DFT results

| Formula | System | Functional | Si-O Wiberg bond order (bond to the leaving group) | Intrinsic atomic orbital charge on the central Si [e] | Intrinsic atomic orbital charge on the leaving O [e] |
|---|---|---|---|---|---|
| the second transition state in the aqueous cleavage of the Si-O bond of Si(OH)F2-OSiH3 (a cluster model of SiO2) by H2SO4 | 3 further explicit waters, etchant at 1 mol/L, its parts already together, associative path; at this point: H transfer | ωB97M-V/SMD//B3LYP-D4 | 0.48 | 1.97 | -0.91 |
| the fourth transition state in the aqueous cleavage of the Si-O bond of Si(OSiH3)2Cl-OSiH3 (a cluster model of SiO2) by water (helped by H3PO4) | 3 further explicit waters, etchant at 1 mol/L, associative path; at this point: Si-O breaks | ωB97M-V/SMD//B3LYP-D4 | 0.19 | 1.76 | -0.87 |
| the third transition state in the aqueous cleavage of the Si-O bond of Si(OH)3-OH by HF with HCl | 3 further explicit waters, etchant at 1 mol/L, its parts already together, associative path; at this point: Si-O breaks | ωB97M-V/SMD//B3LYP-D4 | 0.24 | 1.96 | -0.74 |
| second intermediate in the aqueous cleavage of the Si-O bond of Si(OSiH3)(OH)2-OSiH3 (a cluster model of SiO2) by water (helped by HF) | 3 further explicit waters, etchant at 1 mol/L, associative path; at this point: adduct | ωB97M-V/SMD//B3LYP-D4 | 0.68 | 1.88 | -1.01 |